DFT results

CsCuS in Cmcm, orthorhombic, (100) face, 7.9 Å film; HSE06; electron affinity: 2.09 eV
CaIrO4 in P2_1/c, monoclinic, (010) face, 5.1 Å film; r2SCAN+D3(BJ)-ATM; electron affinity: 5.28 eV
Gd2O3, slab model of the (11-20) surface, about 7 Å thick, with La for the outermost Gd; HSE06; electron affinity: 0.95 eV
Ga2SiSe in I-42d, (110) surface, 10.0 Å film; r²SCAN; electron affinity: 4.22 eV